An In atom (bonded to 5 O and 1 H; to 6 O without the defect; 1.96 Å from the defect) at an O vacancy holding two H (charge 0; as two H on metals; the missing O was bonded to 3 In and 1 Zn; nearest metals In at 2.0 Å, Zn at 2.1 Å, In at 2.2 Å, In at 2.3 Å and Zn at 3.6 Å) in amorphous In-Ga-Zn-O (In:Ga:Zn = 2:1:2) was studied in LAK on r2SCAN geometries (remark: such values missed their lab check, which had only other elements; a learned potential made the glass), where its indium-115 quadrupolar coupling C_Q equals 200 MHz.

Within r2SCAN, an In atom (bonded to 6 O; 3.43 Å from the defect) at an O vacancy holding one H (charge +1; as H on metal; the missing O was bonded to 4 In; nearest metals In at 2.1 Å, In at 2.2 Å, In at 2.4 Å, In at 2.8 Å and Zn at 3.7 Å) in indium zinc oxide (amorphous, 2 In per 1 Zn) (remark: such values missed their lab check, which had only other elements; a learned potential made the glass; the structure isn't a minimum in HSE06) is found to have an indium-115 quadrupolar coupling C_Q of -242 MHz and a ηQ of 0.35.